Calculated properties

With transition-state theory on rev-vdW-DF2//r²SCAN+rVV10, we obtain for the reaction [C4H9O3P]H* + Ru(EtCp)(dmpd) → [C4H9O3P]Ru(EtCp)* + Hdmpd (Ru(EtCp)(dmpd) = (2,4-dimethylpentadienyl)(ethylcyclopentadienyl)ruthenium) at a full inhibitor layer of butylphosphonic acid (bound by BuPO3H2 + OH* → PC4H10O3* + H2O; 0.7 per nm²) on methylated amorphous SiO2 (a model of SiOCH), with 2.8 Si-CH3 and 1.4 OH per nm² (1.45 nm² cell, gas at 10 Pa) (remark: not checked against measurements; one patch of a glass that a learned potential made; the slab may have a lower form; with estimated vibrations) an Arrhenius-form activation energy for release of the gaseous product from the surface at 250 °C of 0.81 eV and a log10 k_des (k_des in s⁻¹) for the gaseous product at 250 °C of 11.9.

With transition-state theory on HSE06-D3(BJ)//r²SCAN+rVV10, we obtain for the reaction O-H* + HfI4 → O-HfI3* + HI at a full inhibitor layer of acetylacetone (enol) (bound by Hacac + OH* → C5H7O2* + H2O; 3.3 per nm²), less one molecule per cell, on amorphous HfO₂ with 6.7 OH/nm² (surface cell area 1.19 nm², p = 10 Pa) (remark: not checked against measurements; one patch of a glass that a learned potential made; the separated products may be too high; with estimated vibrations) an Arrhenius-form activation energy for release of the gaseous product from the surface at 250 °C of 0.48 eV and a log10 k_des (k_des in s⁻¹) for the gaseous product at 250 °C of 10.9.

Calculations on the reaction [C6H5S]* + Ru(tmm)(CO)3 → [C6H5S]Ru(tmm)(CO)2* + CO (Ru(tmm)(CO)3 = tricarbonyl(trimethylenemethane)ruthenium) at a full inhibitor layer of benzenethiol (bound by PhSH → C6H5S* + ½ H2; 2.8 per nm²) on bare TiN(100) slab (surface cell area 1.78 nm², p = 10 Pa) with transition-state theory on rev-vdW-DF2//r²SCAN+rVV10 (remark: not checked against measurements; the separated products may be too high; with estimated vibrations) yield an Arrhenius-form activation energy for release of the gaseous product from the surface at 250 °C of 0.70 eV and a log10 k_des (k_des in s⁻¹) for the gaseous product at 250 °C of 9.0.

With transition-state theory on optB88-vdW//r²SCAN+rVV10, we obtain for the reaction Mo(CO)6 → Mo(CO)5* + CO on AlN(0001), with NH2 on three in four of the top Al atoms and NH3 on the rest (1.00 nm² cell, gas at 10 Pa) (remark: not checked against measurements; the polar slab has an unscreened field) an Arrhenius-form activation energy for release of the gaseous product from the surface at 250 °C of 0.16 eV and a log10 k_des (k_des in s⁻¹) for the gaseous product at 250 °C of 12.2.

With transition-state theory on rev-vdW-DF2//r²SCAN+rVV10, we obtain for the reaction [C6H4N3]* + HfCl4 → Cl* + [C6H4N3]HfCl3 at a full inhibitor layer of benzotriazole (bound by benzotriazole + NH2* → C6H4N3* + NH3; 3.4 per nm²), less one molecule per cell, on amorphous Si3N4 with 4.3 NH2 and 4.3 NH per nm² (1.16 nm² cell, gas at 10 Pa) (remark: not checked against measurements; its edge-sharing tetrahedra may be unusually reactive; one patch of a glass that a learned potential made; the slab has a lower form; with estimated vibrations) an Arrhenius-form activation energy for release of the gaseous product from the surface at 250 °C of 1.00 eV and a log10 k_des (k_des in s⁻¹) for the gaseous product at 250 °C of 10.7.

With transition-state theory on r²SCAN+rVV10, we obtain for the reaction OH* + Hacac → acac* + H2O (Hacac = acetylacetone (enol)) on wurtzite CoO(0001) with 5.7 bridging OH per nm² (a model of cobalt's native oxide) (1.40 nm² cell, gas at 10 Pa) (remark: not checked against measurements) an Arrhenius-form activation energy for release of the gaseous product from the surface at 250 °C of 0.85 eV, a log₁₀ of the Arrhenius prefactor for desorption of the gaseous reaction product, in s⁻¹, at 250 °C of 16.1 and a log10 k_des (k_des in s⁻¹) for the gaseous product at 250 °C of 7.8.

With transition-state theory on rev-vdW-DF2//r²SCAN+rVV10, we obtain for the reaction [C5H6O2]H* + Ta(NMe2)5 → [C5H6O2]Ta(NMe2)4* + HNMe2 (Ta(NMe2)5 = pentakis(dimethylamido)tantalum) at a full inhibitor layer of acetylacetone (enol) (bound by Hacac → C5H7O2* + ½ H2; 2.5 per nm²) on bare Ru(0001) (1.57 nm² cell, gas at 10 Pa) (remark: not checked against measurements; with estimated vibrations) an Arrhenius-form activation energy for release of the gaseous product from the surface at 250 °C of 0.64 eV and a log10 k_des (k_des in s⁻¹) for the gaseous product at 250 °C of 11.0.

With transition-state theory on ωB97M-V//r²SCAN+rVV10, we obtain for the reaction O-H* + SiMe2(nBu)(NMe2) → O-SiMe2(nBu)* + HNMe2 (SiMe2(nBu)(NMe2) = butyl(dimethylamino)dimethylsilane) on amorphous Al₂O₃ with 7.2 OH/nm² (surface cell area 2.22 nm², p = 10 Pa) (remark: not checked against measurements; one patch of a glass that a learned potential made; the slab has a lower form) an Arrhenius-form activation energy for release of the gaseous product from the surface at 250 °C of 0.31 eV and a log10 k_des (k_des in s⁻¹) for the gaseous product at 250 °C of 12.5.

With transition-state theory on HSE06-D3(BJ)//r²SCAN+rVV10, we obtain for the reaction O-H* + HfCl4 → O-HfCl3* + HCl at a full inhibitor layer of trimethoxy(propyl)silane (bound by Si(nPr)(OMe)3 + H* → SiC5H13O2* + CH4O; 2.0 per nm²), less one molecule per cell, on amorphous TiO2 with 4.1 OH per nm² (1.46 nm² cell, gas at 10 Pa) (remark: not checked against measurements; one patch of a glass that a learned potential made; with estimated vibrations) an Arrhenius-form activation energy for release of the gaseous product from the surface at 250 °C of 0.52 eV and a log10 k_des (k_des in s⁻¹) for the gaseous product at 250 °C of 10.8.

With transition-state theory on optB88-vdW//r²SCAN+rVV10, we obtain for the reaction [C2H5O]* + MoCl5 → Cl* + [C2H5O]MoCl4 at a full inhibitor layer of ethanol (bound by EtOH + OH* → C2H5O* + H2O; 4.7 per nm²) on amorphous Ta₂O₅ with 4.7 OH/nm² (surface cell area 1.27 nm², p = 10 Pa) (remark: not checked against measurements; in the adsorbed product the ligand only bridges to the surface; one patch of a glass that a learned potential made; the slab has a lower form; with estimated vibrations) an Arrhenius-form activation energy for release of the gaseous product from the surface at 400 °C of 1.13 eV and a log10 k_des (k_des in s⁻¹) for the gaseous product at 400 °C of 9.9.

With transition-state theory on rev-vdW-DF2//r²SCAN+rVV10, we obtain for the reaction CH3S* + H2 → MeSH + H* at a full inhibitor layer of methanethiol (bound by MeSH → CH3S* + ½ H2; 6.1 per nm²) on clean (111) surface of copper (surface cell area 1.48 nm², p = 10 Pa) (remark: r2SCAN+rVV10 missed its lab check on layers' densities and losses) an Arrhenius-form activation energy for release of the gaseous product from the surface at 250 °C of 0.45 eV and a log10 k_des (k_des in s⁻¹) for the gaseous product at 250 °C of 12.0.

With transition-state theory on HSE06-D3(BJ)//r²SCAN+rVV10, we obtain for the reaction O-H* + MoO2Cl2 → O-MoO2Cl* + HCl on OH-functionalized 4H-SiC(0001) with one group on each top-layer Si atom (surface cell area 0.98 nm², p = 10 Pa) (remark: not checked against measurements; on the hexagonally stacked one of this polytype's two terraces) an Arrhenius-form activation energy for release of the gaseous product from the surface at 250 °C of 0.25 eV and a log10 k_des (k_des in s⁻¹) for the gaseous product at 250 °C of 11.9.

Calculations on the reaction C6H9* + H2 → hexyne + H* at a full inhibitor layer of 3-hexyne (bound by hexyne → C6H9* + ½ H2; 3.3 per nm²) on clean (110) surface of molybdenum (surface cell area 1.54 nm², p = 10 Pa) with transition-state theory on r²SCAN+rVV10 (remark: this method missed its lab check on layers' densities and losses; the reference surface relaxed to a lower form) yield an Arrhenius-form activation energy for release of the gaseous product from the surface at 250 °C of 3.00 eV, a log₁₀ of the Arrhenius prefactor for desorption of the gaseous reaction product, in s⁻¹, at 250 °C of 20.5 and a log10 k_des (k_des in s⁻¹) for the gaseous product at 250 °C of -8.4.

With transition-state theory on r²SCAN+rVV10, we obtain for the reaction O-H* + SiMe3(NMe2) → O-SiMe3* + HNMe2 (SiMe3(NMe2) = (dimethylamino)trimethylsilane) on disordered RuO₂ adlayer on Ru(0001) with surface OH coverage of 3.8 per nm² (model of native RuOx on Ru) (surface cell area 1.57 nm², p = 10 Pa) (remark: not checked against measurements; one patch of a glass that a learned potential made; other bonds change too; with estimated vibrations) an Arrhenius-form activation energy for release of the gaseous product from the surface at 250 °C of 1.43 eV, a log₁₀ of the Arrhenius prefactor for desorption of the gaseous reaction product, in s⁻¹, at 250 °C of 18.4 and a log10 k_des (k_des in s⁻¹) for the gaseous product at 250 °C of 4.6.

Calculations on the reaction OH* + BuSH → SBu* + H2O (BuSH = butanethiol) on hydroxylated monoclinic ZrO2(-111), with 4.5 bridging OH per nm² (1.33 nm² cell, gas at 10 Pa) with transition-state theory on rev-vdW-DF2//r²SCAN+rVV10 (remark: not checked against measurements) yield an Arrhenius-form activation energy for release of the gaseous product from the surface at 250 °C of 0.93 eV and a log10 k_des (k_des in s⁻¹) for the gaseous product at 250 °C of 7.4.

With transition-state theory on optB88-vdW//r²SCAN+rVV10, we obtain for the reaction O-H* + Hf(OiPr)4 → O-Hf(OiPr)3* + iPrOH (Hf(OiPr)4 = tetraisopropoxohafnium) on a-WO₃ surface (4.1 OH nm⁻²) representing the native oxide of tungsten (surface cell area 1.46 nm², p = 10 Pa) (remark: not checked against measurements; an upper limit; one patch of a glass that a learned potential made; other bonds change too) an Arrhenius-form activation energy for release of the gaseous product from the surface at 250 °C of 1.17 eV and a log10 k_des (k_des in s⁻¹) for the gaseous product at 250 °C of 7.2.